Simulation summary

- w-GaN:Sc with Sc at 33.3% of cation sites, (0001) film, biaxial strain ε = -3%, one quasi-random cation arrangement in a Ga₃₂Sc₁₆N₄₈ cell: r2SCAN+rVV10 effective coordination number of Ga 4.0, mean bond length at Ga sites 1.938 Å, effective coordination number of Sc 4.0, mean bond length at Sc sites 2.053 Å, effective coordination number of N 3.9, mean bond length at N sites 1.968 Å
- tetragonal (P42/nmc) ZrO2 with Ga on 6.25% of the cation sites and compensating vacancies on 1.56% of the O sites, clamped to the polar phase's (111) plane at 0% biaxial strain, in its own lowest orientation, one quasi-random Zr30Ga2O63 cell: r2SCAN+rVV10 effective coordination number of Ga 4.0, mean bond length at Ga sites 1.896 Å, effective coordination number of Zr 6.5, mean bond length at Zr sites 2.147 Å, effective coordination number of O 3.2, mean bond length at O sites 2.128 Å
- zinc blende GaN with Er on 41.7% of the cation sites, stress-free, one quasi-random Ga28Er20N48 cell: r2SCAN+rVV10 effective coordination number of Ga 4.0, mean bond length at Ga sites 1.979 Å, effective coordination number of Er 4.0, mean bond length at Er sites 2.211 Å, effective coordination number of N 3.6, mean bond length at N sites 2.042 Å
- wurtzite-type GaN with scandium on 16.7% of the cation sites, filling adjoining basal planes sequentially, no applied stress or strain, modeled with a Ga₄₀Sc₈N₄₈ cell: r2SCAN+rVV10 effective coordination number of Ga 4.0, mean bond length at Ga sites 1.956 Å, effective coordination number of Sc 4.0, mean bond length at Sc sites 2.044 Å, effective coordination number of N 4.0, mean bond length at N sites 1.968 Å
- zinc blende GaN with Ca on 12.5% of the cation sites and Zr on 12.5% of the cation sites, stress-free, one quasi-random Ga36Ca6Zr6N48 cell: r2SCAN+rVV10 effective coordination number of Ga 3.9, mean bond length at Ga sites 1.962 Å, effective coordination number of Zr 4.0, mean bond length at Zr sites 2.060 Å, effective coordination number of Ca 4.0, mean bond length at Ca sites 2.267 Å
- held-flat layered hexagonal Ga₀.₇₅Sc₀.₂₅N with 6.25% O substituting on the anion sublattice and 2.08% charge-compensating vacancies on the cation sublattice, stress-free, Ga₃₅Sc₁₂N₄₅O₃ SQS supercell, one configuration: r2SCAN+rVV10 effective coordination number of Ga 4.0, mean bond length at Ga sites 1.983 Å, effective coordination number of Sc 4.6, mean bond length at Sc sites 2.111 Å, effective coordination number of N 4.1, mean bond length at N sites 2.014 Å
- layered hexagonal (held flat) GaN with La on 16.7% of the cation sites, clamped to the wurtzite phase's (0001) plane at -2% biaxial strain, one quasi-random Ga40La8N48 cell: r2SCAN+rVV10 effective coordination number of Ga 3.3, mean bond length at Ga sites 1.889 Å, effective coordination number of La 3.7, mean bond length at La sites 2.347 Å, effective coordination number of N 2.8, mean bond length at N sites 1.894 Å
- wurtzite GaN co-doped with Sr (12.5% of cation sites) and Ti (12.5% of cation sites), stress-free, Ga₃₆Sr₆Ti₆N₄₈ SQS supercell, one configuration: r2SCAN+rVV10 effective coordination number of Ga 3.9, mean bond length at Ga sites 1.956 Å, effective coordination number of Ti 3.9, mean bond length at Ti sites 1.938 Å, effective coordination number of Sr 4.1, mean bond length at Sr sites 2.398 Å
- Pca2₁ ZrO₂ with 6.25% Ga on cation sites, compensated by vacancies on 1.56% of O sites, stress-free, Zr₃₀Ga₂O₆₃ SQS supercell, one configuration: r2SCAN+rVV10 effective coordination number of Ga 4.9, mean bond length at Ga sites 1.957 Å, effective coordination number of Zr 6.6, mean bond length at Zr sites 2.139 Å, effective coordination number of O 3.3, mean bond length at O sites 2.127 Å
- layered hexagonal GaN (layers constrained to be planar) doped with 12.5% Mg on the cation sublattice and charge-compensated by 4.17% vacancies on the N sublattice, stress-free, Ga₄₂Mg₆N₄₆ SQS supercell, one configuration: r2SCAN+rVV10 effective coordination number of Ga 3.8, mean bond length at Ga sites 1.960 Å, effective coordination number of Mg 3.7, mean bond length at Mg sites 2.049 Å, effective coordination number of N 3.9, mean bond length at N sites 1.968 Å
- wurtzite Ga0.75Sc0.25N with Gd on 8.33% of the cation sites, stress-free, one quasi-random Ga32Sc12Gd4N48 cell: r2SCAN+rVV10 effective coordination number of Ga 4.0, mean bond length at Ga sites 1.963 Å, effective coordination number of Gd 4.0, mean bond length at Gd sites 2.239 Å, effective coordination number of Sc 4.0, mean bond length at Sc sites 2.086 Å
- wurtzite GaN co-doped with Zn (25% of cation sites) and Mo (8.33% of cation sites), stress-free, Ga₃₂Zn₁₂Mo₄N₄₈ SQS supercell, one configuration: r2SCAN+rVV10 effective coordination number of Ga 3.8, mean bond length at Ga sites 1.940 Å, effective coordination number of Mo 3.9, mean bond length at Mo sites 1.869 Å, effective coordination number of Zn 3.7, mean bond length at Zn sites 2.008 Å